DFT results

ordered CdSe0.2Te0.8 (R3m, No. 160) by r2SCAN meta-GGA -> lowest optical phonon frequency at Γ (imaginary shown as negative) 21.28 cm-1, lattice thermal conductivity (κxx + κyy + κzz)/3 at 300 K 4.387 W/mK, κL perpendicular to c at 300 K 4.431 W/mK, direction-averaged lattice contribution to the thermal conductivity at 300 K with every element isotopically pure 4.447 W/mK
Hf2CS MAX phase by OFR2 -> near-Fermi-level density of states (DOS, window half-width ≈ 0.2 eV) 0.189 states/eV per atom
SnLu3C (Pm-3m, No. 221), on the lattice of Sc3SnC by optB88-vdW -> near-Fermi-level density of states (DOS, window half-width ≈ 0.2 eV) 0.344 states/eV per atom
KCuC2 (P4/mmm) by GGA-PBEsol -> lowest optical phonon frequency at Γ (imaginary shown as negative) 63.27 cm-1
RhHf (Cmcm, No. 63) by WC -> calculated energy band gap 0.00 eV; vs measured: RhHf (phase not stated): band gap = 0 eV (a metal, no gap)
GaMgAsO (Pca21, No. 29) by MACE-MPA-0 (machine-learned potential) -> K0 69 GPa
Zn2Cd3Se2Te3 (R3m, No. 160) by MACE-MPA-0+D3(BJ) (machine-learned potential) -> volume per atom 29.9 Å3/atom
InAg4Sr (F-43m, No. 216) by HSE06 hybrid DFT -> near-Fermi-level density of states (DOS, window half-width ≈ 0.2 eV) 0.410 states/eV per atom
Zn2AuGe (P63/mmc, No. 194) by GGA-PBEsol -> volume per atom 17.1 Å3/atom
YTeCl (P4/nmm, No. 129) by PET-OMat-S+D3(BJ) (machine-learned potential) -> C44 32.98 GPa, Poisson's ratio from the Hill-averaged bulk and shear moduli 0.289, longitudinal wave speed cL in a polycrystal 4.461 km/s, shear sound speed (polycrystalline) 2.431 km/s, elastic-constant Debye temperature TD 277.6 K
GaPtNiCa2 (Imm2, No. 44), at 6 GPa by DFT-LDA -> near-Fermi-level density of states (DOS, window half-width ≈ 0.2 eV) 0.502 states/eV per atom
RhTa5 (P4/mmm, No. 123), +1% biaxial strain in the (001) plane by r2SCAN meta-GGA -> unit-cell edge length a 3.290 Å, cell length c 9.649 Å, mass density 16.02 g cm⁻³, average nearest-neighbor distance 2.820 Å, minimum first-shell distance around Ta 2.796 Å, longest center-to-vertex distance in the Ta coordination polyhedron 3.290 Å